Simulation summary

crystal, system, functional, remark, result
SiO2 on Si(001) (model 2), Si atom (bonded to 3 O at 1.62 to 1.64 Å and 1 Si at 2.43 Å; 1.3 Å from the defect's centre; 2.9 Å into the amorphous SiO2 from the interface) at an O vacancy (charge 0; 3.9 Å into the amorphous SiO2 from the interface) in a stack, r2SCAN ΔSCF on HSE06 geometries, atoms' shifts narrowly missed their lab check; one small model of the interface; the frozen core made Si's shifts 12% too large in test molecules; includes this model's interface dipole, core-level Si 2p binding-energy shift (relative to the mean line inside the Si without the defect) 3.41 eV
SiO2 on the polar faces of 4H-SiC, added Si atom (bonded to 4 Si at 2.15 to 2.16 Å; 6.4 Å into the 4H-SiC from the interface at the Si face (0001) of 4H-SiC) at Si on C's site (charge 0; 6.4 Å into the 4H-SiC from the interface at the Si face (0001) of 4H-SiC) in a stack, HSE06 ΔSCF, atoms' shifts narrowly missed their lab check; one small model of the interface; the frozen core made Si's shifts 12% too large in test molecules, core-level Si 2p binding-energy shift (relative to the mean line inside the 4H-SiC without the defect) -3.10 eV